tetragonal Cu1 H2 Zr2 (I4/mmm), fixed Zr2PdH2 cell / r2SCAN / min. optical phonon freq. at Γ (imag. as negative) 125.5 cm⁻¹
tetragonal K2 Se4 Ta1 Tl1 (I-42m), (001) biaxial strain, ε = -3.6% / PBEsol / ε_s 13.6